DFT results

We ran ωB97M-V/SMD//B3LYP-D4 on the fourth intermediate in the aqueous cleavage of the Hf-O bond of Hf(OH)3-OHf(OH)3 (a cluster model of HfO2) by H3PO4 (2 further explicit waters, etchant at 1 mol/L, a path on which the metal first binds the new group; at this point: with the bond whole and a new group other than water on the metal) and found that its Hf-O Wiberg bond order (bond to the leaving group) is 0.59, its charge of the central Hf in Knizia's intrinsic atomic orbital scheme is 1.75 e and its leaving O atom charge (IAO) is -0.78 e.
We ran r2SCAN+rVV10 on the etch step *ZrBr2 + HBr(g) → *ZrBr2-Br + H (on 1 O), where Br is shared with Zr (HBr splitting its H-Br bond; once the site has reacted with 2 HBr) on pristine monoclinic ZrO2(001) (supercell cross-section 1.07 nm²) (remark: not checked against measurements; the surface is metastable, as it has a lower form) and found that its E_ads of the reactant (negative if bound) is -0.49 eV.
We ran ωB97X-D3(BJ) on the reactant complex of the gas-phase ligand exchange Ti(N(CH3)2)2Cl2 + Al(CH3)3 → Ti(N(CH3)2)(CH3)Cl2 + Al(N(CH3)2)(CH3)2 (multiplicity: singlet) and found that its Al–N distance (bond formed in the reaction) is 1.95 Å and its Al-N MBO (bond formed on reaction) is 0.52.
When a Ta_W-H_i pair in 2H-tungsten(IV) selenide (2H polytype, at the measured lattice, charge 0, atom: Se with 2 W at 2.54 Å and 1 Ta at 2.55 Å, 2.5 Å from the defect) is calculated with HSE06 ΔSCF on r2SCAN geometries (remark: such values missed their lab check, which had only other elements), the Se 3d core-level binding energy shift from the defect-free crystal is -0.23 eV.
We ran PBE0-D3(BJ) on r2SCAN+rVV10 geometries on one Ar atom in amorphous phase of Y2Si2O7 (at the minimum-energy site of one simulation cell, centre 2.48 Å from the closest atom of the guest-free glass, closest contact Ar···O = 2.78 Å) (remark: not checked against measurements; a learned potential made the glass) and found that its solution energy E_sol (gas-phase reference, negative = bound) is 0.52 eV.
When a self-supporting film (orientation (110), thickness 1.14 nm) of WSi2 (tungsten silicide) (space group I4/mmm) (thickness: 5 atomic layers, adsorbate: O (ordered, top side only), coverage: 5.6 atoms/nm²) is calculated with DFT-r2SCAN (remark: not checked against measurements), the adsorption energy per O atom relative to ½ O2 (negative = bound, no ZPE) is -3.19 eV.
We ran r2SCAN+rVV10 on rescaled rev-vdW-DF2 geometries on a single Si-for-Ni substitution 1.4 Å under the terminating Al plane of NiAl(100) (remark: the same calculation in rev-vdW-DF2 missed its lab check on pure metals; the clean slab may be magnetic; metastable, as the impurity lies over 1 eV lower away from the site) and found that its Si-on-Ni substitutional formation energy E_form with chemical potentials from the elemental solids (Ni ferromagnetic) is 2.10 eV.
We ran DFT-HSE06 on a •N≡Al3 dangling bond with an added F, near the interface of Al2O3 on Al0.25Ga0.75N(0001) (1.3 Å deep in Al0.25Ga0.75N, interface 2, N-face (000-1) Al0.25Ga0.75N/Al2O3) (remark: one site in one model; the passivant doesn't stay bonded at the defect; the defect moves or rebonds away from this site; this method missed its lab check) and found that its isotropic hyperfine coupling constant A_iso of the 14N nucleus with the most spin density, charge state -1 is 25.8 MHz.